DFT results

(Bi$_{0.9585}$Ir$_{0.0415}$)$_{2}$Te$_{3}$ (space group R$\bar{3}$m), randomly mixed alloy | r2SCAN+rVV10 | E$_{mix}$ 5.5 meV per atom | interaction parameter Ω 0.343 eV per shared site | volumetric mass density 7.66 g/cm³ | volume in excess of the Vegard's law prediction 0.5 %
monoclinic O5 Te2(102) surface (space group P2$_{1}$), terminated by O (out of TeO), with Te (out of TeO), O (out of 3 O), O (out of TeO), Te (out of TeO), 2 O (out of 3 O), O (out of TeO), Te (out of TeO) and 3 O beneath | DFT (r2SCAN) | theoretical forbidden gap width at the crystal surface 2.12 eV